Calculated properties

hafnium molybdenum oxide (Hf3MoO9) in P-1 was studied in DFT-r2SCAN, where its G equals 65 GPa and its Young's modulus E equals 167 GPa. zinc nickel oxide (Zn2Ni11O13) in Immm was studied in r2SCAN+U, where its G equals 102 GPa and its Young's modulus E equals 263 GPa. Cu2Al2Te3Se in Pmn21 was studied in r2SCAN+rVV10, where its G equals 27 GPa and its Young's modulus E equals 71 GPa. titanium molybdenum nitride (Ti7MoN8) in P63/mmc was studied in DFT-r2SCAN, where its G equals 183 GPa and its Young's modulus E equals 457 GPa. Within r2SCAN+rVV10, BiNb18Sb10Te31 in P3m1 is found to have a G of 70 GPa and a Young's modulus E of 170 GPa. Ru2ZnSn in Fm-3m was studied in DFT-PBEsol, where its G equals 84 GPa and its Young's modulus E equals 222 GPa. Within DFT-r2SCAN, Ba3Ca4H12BrCl in P-6 is found to have a G of 27 GPa and a Young's modulus E of 65 GPa. Pd4ZnAs in Pnma was studied in DFT-r2SCAN, where its G equals 29 GPa and its Young's modulus E equals 83 GPa.